- orthorhombic Pt₆Rh₅V (Immm, orthorhombic): r2SCAN size of the spin moment per vanadium atom with spin-orbit interaction included 0.22 Bohr magnetons, net spin moment with SOC 0.00 μB per formula unit
- CrPd14Au (P4/mmm): r2SCAN size of the spin moment per chromium atom with spin-orbit interaction included 3.32 Bohr magnetons, net spin moment with SOC 0.52 μB per formula unit
- Sr2EuAmO6 (P21/c): r2SCAN size of the spin moment per europium atom with spin-orbit interaction included 5.91 Bohr magnetons, size of the spin moment per americium atom with spin-orbit interaction included 3.76 Bohr magnetons, net spin moment with SOC 9.84 μB per formula unit
- KAgNpBr6 (P-31c): r²SCAN+U size of the spin moment per neptunium atom with spin-orbit interaction included 2.85 Bohr magnetons, net spin moment with SOC 2.88 μB per formula unit
- monoclinic F₇Fr₃U (Cm, monoclinic): r²SCAN+U size of the spin moment per uranium atom with spin-orbit interaction included 1.57 Bohr magnetons, net spin moment with SOC 1.90 μB per formula unit
- monoclinic K₂PaS₆U₂ (C2/m, monoclinic): r²SCAN+rVV10 size of the spin moment per protactinium atom with spin-orbit interaction included 0.91 Bohr magnetons, size of the spin moment per uranium atom with spin-orbit interaction included 2.33 Bohr magnetons, net spin moment with SOC 6.71 μB per formula unit
- monoclinic K₂S₃U (C2/m, monoclinic): r²SCAN+rVV10 size of the spin moment per uranium atom with spin-orbit interaction included 1.81 Bohr magnetons, net spin moment with SOC 1.88 μB per formula unit
- monoclinic Ba₂LaO₆Th (P2₁/c, monoclinic): r2SCAN size of the spin moment per oxygen atom with spin-orbit interaction included 0.12 Bohr magnetons, net spin moment with SOC 0.80 μB per formula unit
- cubic Cu₄PdU (F-43m, cubic): r2SCAN size of the spin moment per uranium atom with spin-orbit interaction included 1.86 Bohr magnetons
- trigonal AgK₃O₉Pu₂ (P-3m1, trigonal): r²SCAN+U size of the spin moment per plutonium atom with spin-orbit interaction included 1.30 Bohr magnetons
- monoclinic Li₅O₅Re (C2/m, monoclinic): r2SCAN size of the spin moment per rhenium atom with spin-orbit interaction included 0.76 Bohr magnetons
- cubic Mn₂₃Th₆ (Fm-3m, cubic): r2SCAN size of the spin moment per thorium atom with spin-orbit interaction included 0.17 Bohr magnetons, net spin moment with SOC 29.41 μB per formula unit
- orthorhombic U₂CoC₂H (Immm, orthorhombic): r2SCAN size of the spin moment per uranium atom with spin-orbit interaction included 1.16 Bohr magnetons, size of the spin moment per cobalt atom with spin-orbit interaction included 0.99 Bohr magnetons, net spin moment with SOC 2.13 μB per formula unit
- tetragonal Pt₉V₂Zn (P4/mmm, tetragonal): r2SCAN size of the spin moment per vanadium atom with spin-orbit interaction included 1.36 Bohr magnetons
- D022 VPt3 (I4/mmm): r2SCAN size of the spin moment per vanadium atom with spin-orbit interaction included 1.36 Bohr magnetons
- monoclinic AsNiO₆Pt₂ (C2/c, monoclinic): r²SCAN+U size of the spin moment per nickel atom with spin-orbit interaction included 1.64 Bohr magnetons
- Sr10Cu5WMo4O30 (C2/m): r2SCAN size of the spin moment per copper atom with spin-orbit interaction included 0.66 Bohr magnetons
- orthorhombic AgNpRbTe₃ (Cmcm, orthorhombic): r²SCAN+rVV10 size of the spin moment per neptunium atom with spin-orbit interaction included 3.17 Bohr magnetons
- tetragonal Al₃Fe₄W (P4/mmm, tetragonal): r2SCAN size of the spin moment per iron atom with spin-orbit interaction included 2.19 Bohr magnetons
- tetragonal Ir₄La₉O₂₄Rb (I4/m, tetragonal): r2SCAN size of the spin moment per iridium atom with spin-orbit interaction included 0.72 Bohr magnetons
- monoclinic F₆Tl₂V (C2/m, monoclinic): r²SCAN+U size of the spin moment per vanadium atom with spin-orbit interaction included 0.78 Bohr magnetons, net spin moment with SOC 1.00 μB per formula unit
- monoclinic Cl₂I₂MnNa₂ (C2/m, monoclinic): r²SCAN+U+rVV10 size of the spin moment per manganese atom with spin-orbit interaction included 4.42 Bohr magnetons
- monoclinic Ni₆Pt₂V (C2/m, monoclinic): r2SCAN size of the spin moment per vanadium atom with spin-orbit interaction included 0.42 Bohr magnetons, size of the spin moment per nickel atom with spin-orbit interaction included 0.65 Bohr magnetons, net spin moment with SOC 3.34 μB per formula unit
- KMnSb (P4/nmm): r²SCAN+rVV10 size of the spin moment per manganese atom with spin-orbit interaction included 4.24 Bohr magnetons
- monoclinic AcCe₂Cs₃Se₆ (C2/m, monoclinic): r²SCAN+rVV10 size of the spin moment per cerium atom with spin-orbit interaction included 1.01 Bohr magnetons
- NpTaO4 (P2/c): r2SCAN size of the spin moment per neptunium atom with spin-orbit interaction included 3.24 Bohr magnetons
- tetragonal IrO₄Rb₃ (I4/mmm, tetragonal): r2SCAN size of the spin moment per iridium atom with spin-orbit interaction included 0.62 Bohr magnetons, size of the spin moment per oxygen atom with spin-orbit interaction included 0.21 Bohr magnetons
- WFe2Ni2 (C2/m): r2SCAN size of the spin moment per tungsten atom with spin-orbit interaction included 0.48 Bohr magnetons, size of the spin moment per iron atom with spin-orbit interaction included 2.66 Bohr magnetons, size of the spin moment per nickel atom with spin-orbit interaction included 0.37 Bohr magnetons, net spin moment with SOC 5.23 μB per formula unit
- cubic Ba₄O₁₂Pa₃V (Im-3m, cubic): r2SCAN size of the spin moment per protactinium atom with spin-orbit interaction included 0.24 Bohr magnetons, size of the spin moment per vanadium atom with spin-orbit interaction included 2.20 Bohr magnetons, net spin moment with SOC 3.88 μB per formula unit
- cubic NbTaTiZr (F-43m, cubic): r2SCAN size of the spin moment per zirconium atom with spin-orbit interaction included 0.21 Bohr magnetons, size of the spin moment per titanium atom with spin-orbit interaction included 1.12 Bohr magnetons, size of the spin moment per tantalum atom with spin-orbit interaction included 0.22 Bohr magnetons, size of the spin moment per niobium atom with spin-orbit interaction included 0.48 Bohr magnetons, net spin moment with SOC 1.49 μB per formula unit
- tetragonal Hf₂Sb (I4/mmm, tetragonal): r2SCAN size of the spin moment per hafnium atom with spin-orbit interaction included 0.14 Bohr magnetons
- Fe2OsBr8 (C2/m): r²SCAN+U+rVV10 size of the spin moment per iron atom with spin-orbit interaction included 3.48 Bohr magnetons, size of the spin moment per osmium atom with spin-orbit interaction included 1.11 Bohr magnetons, net spin moment with SOC 6.13 μB per formula unit